Computed values

Compound	Symmetry	Case	Theory	Calculated band gap [eV]
monoclinic ZnCd2WN4 (zinc cadmium tungsten nitride)	Pc, #7	(001) plane strained biaxially by -1.5%	PBE0@PBE	3.29